Computed values

Calculations on Hf2CaN3 [P6_3/mmc] with PBEsol yield a formation energy of -1.8 eV per atom.